DFT results

SevenNet-l3i5 (machine-learned potential) run on NaLiTeF6 in P312 (remark: doubtful: the cell and its end members may not have kept one structure) finished: excess enthalpy over a mechanical mixture of P312 Li2TeF6 and P312 Na2TeF6 = 26.21 meV/atom